Calculated properties

With GGA-PBEsol, we obtain for a (100)-oriented surface of Cr4Fe5 [I4/mmm] (film 8.3 angstroms in thickness) (remark: doubtful) a vacuum work function of 4.2 eV.
With SCAN+rVV10, we obtain for the (110) surface of In3Se4 [C2/m] (11.4 Å film) a vacuum work function of 4.6 eV.
With GGA-PBEsol, we obtain for a (001)-oriented surface of CoCu3Sn6 [P2_1/c] (film 18.2 angstroms in thickness) a vacuum work function of 4.3 eV.
Calculations on a (110)-oriented surface of YScIrZn [F-43m] (film 4.7 angstroms in thickness) with GGA-PBEsol yield a vacuum work function of 3.1 eV.
Calculations on a (110)-oriented surface of TiVRhGa [F-43m] (film 10.8 angstroms in thickness) with r2SCAN meta-GGA yield a vacuum work function of 4.4 eV.
Calculations on a (110)-oriented surface of V4Fe5Ga [P4/mmm] (film 6.0 angstroms in thickness) with MS-PBEl (remark: doubtful) yield a vacuum work function of 4.6 eV.
Calculations on a (10-10)-oriented surface of Sc2Pd4ZnIn [R-3m] (film 5.2 angstroms in thickness) with r2SCAN meta-GGA yield a vacuum work function of 3.9 eV.
With HSE06 hybrid DFT, we obtain for a (110)-oriented film of RuCo2Al (≈8 Å thick, Al → Pt substitution at the outermost Al sites) (remark: doubtful) a vacuum work function of 4.9 eV.
With r2SCAN meta-GGA, we obtain for the (010) surface of PdSeI2 [P-1] (6.3 Å film) (remark: doubtful) a vacuum work function of 5.6 eV.
With HSE06 hybrid DFT, we obtain for a (110)-oriented surface of Ag7Cu [P4/mmm] (film 10.1 angstroms in thickness) a vacuum work function of 4.1 eV.
With DFT-LDA, we obtain for the (11-20) surface of Mn4AlC2As [P-6m2] (7.3 Å film) a vacuum work function of 4.3 eV.
Calculations on a neutral sulfur vacancy (next to 1 Ta) in a sheet of TaSnPtS6 (27-atom host supercell) with GGA-PBEsol (remark: doubtful) yield a vacuum work function of 5.1 eV.
With MS-PBEl, we obtain for a (010)-oriented surface of NbV2W3Mo6 [Cmmm] (film 4.7 angstroms in thickness) a vacuum work function of 3.8 eV.
Calculations on the (100) surface of MgYSc [P4/nmm] (6.7 Å film) with v2-sregTM yield a vacuum work function of 3.2 eV.
With HSE06 hybrid DFT, we obtain for a (100)-oriented surface of Y2ZrP3 [I4/mmm] (film 3.9 angstroms in thickness) a vacuum work function of 3.2 eV.
Calculations on a (100)-oriented surface of CaMnFeSi2 [I-4m2] (film 5.8 angstroms in thickness) with GGA-PBEsol yield a vacuum work function of 3.9 eV.
With SOGGA, we obtain for the (110) surface of Ti3WNi2 [P4/mmm] (8.7 Å film) a vacuum work function of 4.3 eV.
Calculations on a (11-20)-oriented film of IrB (~14 Å thick) with DFT-LDA yield a vacuum work function of 5.3 eV.
With HISS, we obtain for a (100)-oriented surface of Be4B [P4/nmm] (film 8.3 angstroms in thickness) a vacuum work function of 4.9 eV.
With HSE06 hybrid DFT, we obtain for a (111) film of Cu2P (about 12 Å thick, with Ir for the outermost Cu) a vacuum work function of 5.2 eV.
Calculations on a (010)-oriented surface of Sr3Al2Ge2 [Immm] (film 4.8 angstroms in thickness) with HSE06 hybrid DFT yield a vacuum work function of 2.5 eV.
With r2SCAN meta-GGA, we obtain for a (100)-oriented surface of La2Ir2Pt2P3 [I-4m2] (film 4.1 angstroms in thickness) a vacuum work function of 4.1 eV.
With r²SCAN+D3(BJ)-ATM, we obtain for the (100) surface of Ta2Pd [P4/nmm] (8.2 Å film) a vacuum work function of 3.9 eV.
Calculations on a (11-20)-oriented surface of PdFeTe2 [P-3m1] (film 8.0 angstroms in thickness) with r²SCAN+rVV10 yield a vacuum work function of 4.9 eV.